Computed values

## FeNi4Cu2 in C2/m
PBEsol+SOC results
D(E) averaged from about 0.2 eV below to about 0.2 eV above EF: 0.981 states/eV per atom
highest spin moment of any atom: 2.685 μ_B
maximum absolute local orbital moment: 0.045 μ_B

## LiCoSe2 in R-3m
HSE results
theoretical lowest direct bandgap: 1.982 eV

## Sr2Cr2O5 in Pmmm, FM
DFT-LDA results
remark: doubtful
net magnetization: 0.50 μ_B/atom

## BeZnGe2N4 in I-42m
HSE results
density: 5.651 g/cm^3
avg. NN distance rNN: 1.822 Å

## Cs2InSb in P2_1/m, +1% strain applied along the [010] axis
AM05 results
theoretical lowest direct bandgap: 0.360 eV

## K2Pd in P6/mmm
WC results
atomic volume: 28.0 Å³/atom

## BaCuSO in Pmmm, +1.5% uniaxial strain along [001], other dimensions held
DFT-LDA results
D(E) averaged from about 0.2 eV below to about 0.2 eV above EF: 0.442 states/eV per atom
mean Fermi speed: 4.146 10⁵ m/s

## Ti2Nb2WRu3 in P4mm
SevenNet-0 (machine-learned potential) results
bulk modulus B: 208 GPa